First-principles data

Formula & Symmetry & Case & experiment & Theory & Remark & Result \\
\hline
InBN2 & P-4m2 & (110) biaxial strain, ε = +1% & - & DFT (LDA) & - & calculated smallest valence-to-conduction band gap at the same k-point 0.764 eV \\
Na2LiRh3O6 & C2/m & - & - & DFT (LDA) & doubtful & electron effective mass 1.23 mₑ \\
HfSiC2 & R3m & (0001) biaxial strain, ε = -2.4% & - & DFT-PBEsol & without LO-TO splitting & highest optical phonon frequency at Γ 798 1/cm \\
marcasite-type OsSb2 & - & - & band gap = 0.2 eV & B3PW91 & - & calculated bandgap 1.32 eV \\
Cs2GeF6 & Fm-3m & - & - & DFT-PBEsol & - & Voigt–Reuss–Hill shear modulus 6.68 GPa; isotropic Young's modulus in the Voigt–Reuss–Hill (VRH) scheme 17.71 GPa; C11 25.84 GPa; C12 12.65 GPa; C44 6.73 GPa \\
AuCu3-type YIn3 & Pm-3m & - & - & DFT-r2SCAN & without LO-TO splitting & highest optical phonon frequency at Γ 164 1/cm \\
Ta2TiCN2 & P-6m2 & - & - & PET-MAD-S 1.6 (machine-learned potential) & - & Voigt–Reuss–Hill shear modulus 166.7 GPa; isotropic Young's modulus in the Voigt–Reuss–Hill (VRH) scheme 410.5 GPa; C11 500.4 GPa; C12 96.78 GPa; C13 125.5 GPa; C33 608.0 GPa \\
InI & Cmcm & - & - & GW (G0W0 from PBEsol) & - & calculated smallest valence-to-conduction band gap at the same k-point 1.570 eV \\